{"formula": "gaseous ZnMe(OMe)", "case": "name: methoxo(methyl)zinc", "xc": "G0W0@ωB97X-D3(BJ)//ωB97X-D3(BJ)", "remark": "not checked against measurements", "binding energy of occupied level 8, counted from the highest, with levels of like energy grouped [eV]": 15.0, "binding energy of occupied level 9, counted from the highest, with levels of like energy grouped [eV]": 17.2, "binding energy of occupied level 10, counted from the highest, with levels of like energy grouped [eV]": 17.2, "binding energy of occupied level 11, counted from the highest, with levels of like energy grouped [eV]": 17.2, "binding energy of occupied level 12, counted from the highest, with levels of like energy grouped [eV]": 21.6, "binding energy of occupied level 13, counted from the highest, with levels of like energy grouped [eV]": 22.2}
{"formula": "gaseous ZnCl(NC4H8)", "case": "name: chloro(pyrrolidino)zinc", "xc": "G0W0@ωB97X-D3(BJ)//ωB97X-D3(BJ)", "remark": "not checked against measurements", "binding energy of occupied level 8, counted from the highest, with levels of like energy grouped [eV]": 14.0, "binding energy of occupied level 9, counted from the highest, with levels of like energy grouped [eV]": 14.9, "binding energy of occupied level 10, counted from the highest, with levels of like energy grouped [eV]": 15.9, "binding energy of occupied level 11, counted from the highest, with levels of like energy grouped [eV]": 16.6, "binding energy of occupied level 12, counted from the highest, with levels of like energy grouped [eV]": 17.7, "binding energy of occupied level 13, counted from the highest, with levels of like energy grouped [eV]": 17.8}
{"formula": "gaseous c-C5H10", "case": "name: cyclopentane", "xc": "G0W0@ωB97X-D3(BJ)//ωB97X-D3(BJ)", "remark": "not checked against measurements", "binding energy of occupied level 8, counted from the highest, with levels of like energy grouped [eV]": 22.8, "binding energy of occupied level 9, counted from the highest, with levels of like energy grouped [eV]": 26.1}
{"formula": "gaseous GaMe(NMe2)2", "case": "name: bis(dimethylamido)(methyl)gallium", "xc": "G0W0@ωB97X-D3(BJ)//ωB97X-D3(BJ)", "remark": "not checked against measurements", "binding energy of occupied level 8, counted from the highest, with levels of like energy grouped [eV]": 13.9, "binding energy of occupied level 9, counted from the highest, with levels of like energy grouped [eV]": 14.8, "binding energy of occupied level 10, counted from the highest, with levels of like energy grouped [eV]": 15.2, "binding energy of occupied level 11, counted from the highest, with levels of like energy grouped [eV]": 15.6, "binding energy of occupied level 12, counted from the highest, with levels of like energy grouped [eV]": 16.4, "binding energy of occupied level 13, counted from the highest, with levels of like energy grouped [eV]": 19.8}
{"formula": "gaseous AlHFCl", "case": "name: chlorofluorohydridoaluminium", "xc": "G0W0@ωB97X-D3(BJ)//ωB97X-D3(BJ)", "remark": "not checked against measurements", "binding energy of occupied level 8, counted from the highest, with levels of like energy grouped [eV]": 36.6}
{"formula": "gaseous AlH2Et", "case": "name: ethyldihydridoaluminium", "xc": "G0W0@ωB97X-D3(BJ)//ωB97X-D3(BJ)", "remark": "not checked against measurements", "binding energy of occupied level 8, counted from the highest, with levels of like energy grouped [eV]": 20.2, "binding energy of occupied level 9, counted from the highest, with levels of like energy grouped [eV]": 24.0}
{"formula": "gaseous GaMe(NMe3)", "case": "name: methyl(trimethylamine)gallium", "xc": "G0W0@ωB97X-D3(BJ)//ωB97X-D3(BJ)", "remark": "not checked against measurements", "binding energy of occupied level 8, counted from the highest, with levels of like energy grouped [eV]": 16.5, "binding energy of occupied level 9, counted from the highest, with levels of like energy grouped [eV]": 16.8, "binding energy of occupied level 10, counted from the highest, with levels of like energy grouped [eV]": 20.3, "binding energy of occupied level 11, counted from the highest, with levels of like energy grouped [eV]": 21.0, "binding energy of occupied level 12, counted from the highest, with levels of like energy grouped [eV]": 23.4, "binding energy of occupied level 13, counted from the highest, with levels of like energy grouped [eV]": 23.5}